First-principles data

compound  case  functional  remark  infrared band strength per cell, summed over the two in-plane axes [km/mol]
amorphous SiO2 with a surface OH density of 4.1 nm⁻²  band of the scissor of CH2 bonded to C and Si (one mode per cell) at the reacting site before the step O-H* + O-Si(nPr)Cl2* → (O)2Si(nPr)Cl* + HCl (earlier: Si(nPr)Cl3 binds at O-H and loses Cl as HCl), 1.5 nm² per periodic cell  DFT-PBEsol  not checked against measurements; one small patch, and a learned potential made the glass; rough, from few k-points  8.2